First-principles data

strontium zirconate [Pnma, No. 62], (001) plane strained biaxially by +2.25% by DFT (PBEsol) → E(ε) − E(0) 11.30 meV atom⁻¹, mean in-plane stress σ∥ (positive = tensile) 5.835 GPa
MgAl₂S₂Se₂ [I4₁md, No. 109], (001) plane strained biaxially by +1.2% by PET-OMAD-S (machine-learned potential) → E(ε) − E(0) 1.287 meV atom⁻¹, mean in-plane stress σ∥ (positive = tensile) 0.779 GPa
B1 aluminum nitride, (001) plane strained biaxially by -3% by DFT (PBEsol) → E(ε) − E(0) 27.16 meV atom⁻¹, mean in-plane stress σ∥ (positive = tensile) -18.86 GPa
Ta₃WVC₅ [Imm2, No. 44], biaxially strained by +2% in the (001) plane, cell otherwise fixed by MACE-MPA-0 (machine-learned potential) → E(ε) − E(0) 20.67 meV atom⁻¹, mean in-plane stress σ∥ (positive = tensile) 14.73 GPa
Sn3GeSi [R3m], -3% biaxial strain in the (0001) plane by GFN1-xTB (tight binding) → E(ε) − E(0) 13.74 meV atom⁻¹, mean in-plane stress σ∥ (positive = tensile) -2.416 GPa
Sb2SeTe2, sheet, -1.5% biaxial strain in its plane by DFT (LDA) → E(ε) − E(0) 3.783 meV atom⁻¹, average in-plane stress (tensile positive) -1.379 N/m
BaCd2CSe [P3m1], +2% biaxial strain in the (0001) plane, other dimensions held by DFT (PBEsol) → E(ε) − E(0) 6.940 meV atom⁻¹, mean in-plane stress σ∥ (positive = tensile) 2.372 GPa
CFTS [I-42m, No. 121], uniaxial [110] strain of +4.5% by PET-OMat-S (machine-learned potential) → E(ε) − E(0) 8.774 meV atom⁻¹, stress along the uniaxial loading direction (positive for tension) 2.904 GPa
SnSiGe [Cm, No. 8], (100) plane strained biaxially by -0.8% by GFN1-xTB (tight binding) → E(ε) − E(0) 1.240 meV atom⁻¹, mean in-plane stress σ∥ (positive = tensile) -0.976 GPa
Fe2STe, sheet, +2.4% uniaxial strain in its plane, at right angles to a shortest lattice vector by DFT (PBEsol) (remark: doubtful) → E(ε) − E(0) 0.417 meV atom⁻¹, uniaxial membrane stress (negative in compression) 0.474 N/m
SnSiO₄ [I4₁md, No. 109], uniaxial [001] strain of +1% by rigid-ion Morse (force field) → E(ε) − E(0) 1.329 meV atom⁻¹, stress along the uniaxial loading direction (positive for tension) 4.065 GPa
bismuth antimonide [P2₁/m, No. 11], uniaxial [001] strain of -1% by DFT (PBE) (remark: doubtful) → E(ε) − E(0) 0.864 meV atom⁻¹
RbAu3Se2 [P-3m1], +3.6% biaxial strain in the (0001) plane by PET-OMat-S (machine-learned potential) → E(ε) − E(0) 2.958 meV atom⁻¹, mean in-plane stress σ∥ (positive = tensile) 0.403 GPa
boron nitride [P6₃/mmc, No. 194], (0001) plane strained biaxially by +2% by vdW-DF-cx → E(ε) − E(0) 22.48 meV atom⁻¹, mean in-plane stress σ∥ (positive = tensile) 19.78 GPa
Fe4CoPt3 [I4/mmm], +2.4% biaxial strain in the (001) plane by DFT (PBE) (remark: doubtful) → E(ε) − E(0) 9.666 meV atom⁻¹
Fe2S3O12 [R-3], +2% biaxial strain in the (0001) plane by MACE-MPA-0 (machine-learned potential) → E(ε) − E(0) 2.341 meV atom⁻¹, mean in-plane stress σ∥ (positive = tensile) 1.334 GPa
GeSi3O8 [C2], -1.5% uniaxial strain along [010] by rigid-ion Morse (force field) → E(ε) − E(0) 0.411 meV atom⁻¹, stress along the uniaxial loading direction (positive for tension) -0.619 GPa
1T-titanium disulfide, biaxially strained by +2% in the (0001) plane, cell otherwise fixed by r2SCAN+rVV10 → E(ε) − E(0) 7.875 meV atom⁻¹, mean in-plane stress σ∥ (positive = tensile) 3.494 GPa
wolframite nickel tungstate, biaxially strained by -3% in the (100) plane, cell otherwise fixed by DFT (PBEsol) (remark: doubtful) → E(ε) − E(0) 28.51 meV atom⁻¹
Si₅Ge₂Sn₃ [R3m, No. 160], (0001) plane strained biaxially by -1.5% by GFN1-xTB (tight binding) → E(ε) − E(0) 3.875 meV atom⁻¹, mean in-plane stress σ∥ (positive = tensile) -1.295 GPa
Ba₂ZrSnO₆ [P4/mmm, No. 123], +3% axial strain along [001] at fixed cross-section by DFT (PBEsol) → E(ε) − E(0) 10.64 meV atom⁻¹, stress along the uniaxial loading direction (positive for tension) 7.898 GPa
In₃GaN₄ [Pm, No. 6], under +4.5% shear between [001] and [010] by MACE-MPA-0+D3(BJ) (machine-learned potential) → E(ε) − E(0) 5.007 meV atom⁻¹, shear stress τ 2.433 GPa
Zr4CN3 [Pm-3m], -1.5% biaxial strain in the (001) plane by DFT (PBEsol) (remark: doubtful) → E(ε) − E(0) 11.69 meV atom⁻¹
CdZnO₂ [Pmc2₁, No. 26], uniaxial [100] strain of +1.5% by DFT (PBE) → E(ε) − E(0) 0.785 meV atom⁻¹, stress along the uniaxial loading direction (positive for tension) 1.222 GPa
GaAl₅As₆ [Cm, No. 8], uniaxial [100] strain of -2% by GFN1-xTB (tight binding) → E(ε) − E(0) 2.231 meV atom⁻¹, stress along the uniaxial loading direction (positive for tension) -1.607 GPa
LaYHf₂O₇ [Imma, No. 74], (100) plane strained biaxially by -0.5% by DFT (PBEsol) → E(ε) − E(0) 0.793 meV atom⁻¹, mean in-plane stress σ∥ (positive = tensile) -1.721 GPa
Sn3Se4Te2 [P-3m1], -1% biaxial strain in the (0001) plane by PBE+D3(BJ) → E(ε) − E(0) 1.560 meV atom⁻¹, mean in-plane stress σ∥ (positive = tensile) -0.935 GPa
Ti₂ZrS₃Se₃ [P3m1, No. 156], uniaxial [1-100] strain of +1.5% by rev-vdW-DF2 → E(ε) − E(0) 1.317 meV atom⁻¹, stress along the uniaxial loading direction (positive for tension) 1.440 GPa
cubic perovskite strontium titanate, (111) plane strained biaxially by +1.5% by PET-OMAD-S (machine-learned potential) → E(ε) − E(0) 5.835 meV atom⁻¹, mean in-plane stress σ∥ (positive = tensile) 5.191 GPa
β-NiZn [Pm-3m, No. 221], uniaxial [001] strain of -2.4% by MACE-MPA-0 (machine-learned potential) → E(ε) − E(0) 0.546 meV atom⁻¹, stress along the uniaxial loading direction (positive for tension) -0.721 GPa
MgCdZnO₃ [Imm2, No. 44], uniaxial [100] strain of +1.5% by MACE-MPA-0 (machine-learned potential) → E(ε) − E(0) 0.888 meV atom⁻¹, stress along the uniaxial loading direction (positive for tension) 1.374 GPa
Mo2Ru3Ag3 [Amm2], +3.6% shear strain between [001] and [010] by MACE-MPA-0 (machine-learned potential) → E(ε) − E(0) 2.297 meV atom⁻¹, shear stress τ 1.384 GPa